[r2SCAN meta-GGA] rhombohedral perovskite AlLaO3, interstitial Fe atom (remark: a lower state may be missing): local moment on the Fe atom (charge +1, in its PAW sphere) = 1.00 μB